DFT results

With DFT (r2SCAN), we obtain for H_{i} in LaRh2P2 (space group P4/nmm, #129) (remark: in a cell of 20 atoms) a H binding energy (one added atom) of -0.62 eV and a partial atomic volume of a single added H atom of 3.1 Å^3.
Calculations on Gd4Si3O12 (space group I-43d, #220) with hybrid DFT (HSE06) yield a cell volume per atom of 13.6 Å^3/atom.
Calculations on RbBa2Sr2Ca2H5S4 (space group Ccce) with r²SCAN0 yield a computed smallest direct gap of 4.21 eV, a crystal density of 3.34 g/cc and a decomposition energy (negative if stable) of 25 meV per atom.
With DFT (r2SCAN), we obtain for RuSbAs (space group Pmn21, #31) a magnetic moment of 0.00 μ_B/atom.